Calculated properties

Calculations on wurtzite-type ZnO containing Y at 12.5% of cation sites and charge-balancing cation vacancies at 6.25% of cation sites (fully relaxed Zn39Y6O48 supercell, one special quasi-random structure) with DFT (r2SCAN) (remark: not checked against measurements) yield a cell length a of 3.261 Å and a c lattice parameter of 5.242 Å. Calculations on polar orthorhombic (Pca21) Hf0.5Zr0.5O2 with C on 3.12% of the anion sites and compensating vacancies on 3.12% of the O sites (stress-free, one quasi-random Hf16Zr16C2O60 cell) with DFT-LDA (remark: not checked against measurements) yield a cell length a of 5.168 Å, a unit-cell dimension along the b axis of 5.022 Å and a c lattice parameter of 5.038 Å. With DFT-LDA, we obtain for ZB AlN containing 8.33% strontium and 8.33% zirconium (cation basis) (fully relaxed Al40Sr4Zr4N48 supercell, one special quasi-random structure) (remark: not checked against measurements) a cell length a of 4.475 Å. Calculations on the rock-salt phase of Al0.67Sc0.33N containing 4.17 at.% Hf (cation basis) and 4.17 at.% C (anion basis) (fully relaxed Al30Sc16Hf2C2N46 supercell, one special quasi-random structure) with DFT-LDA (remark: not checked against measurements) yield a cell length a of 4.210 Å.